Computed values

optPBE-vdW run on AgAlS2 (space group P3m1), C-for-S substitution (4-fold site), 1 out of 18 finished: net spin moment of the cell = 1.999 μB, largest spin moment on one atom = 0.407 μB
TPSSh run on enargite-type Cu3PSe4, Co-for-Cu substitution (site 2 of 2), 1 out of 12 finished: net spin moment of the cell = 2 μB, largest spin moment on one atom = 1.835 μB